Simulation summary

Br adsorbed on clean Cu(111), coverage 18.2 nm⁻², lateral cell area of 0.66 nm² | r2SCAN+rVV10 (remark: a lower structure may exist; a rebuilt layer, which a real surface needn't reach; from a provisional projection) | mean Br-Cu ICOHP (added Br bonded to 3 Cu): -1.30 eV | mean Br-Cu bond order ICOBI (added Br bonded to 3 Cu): 0.19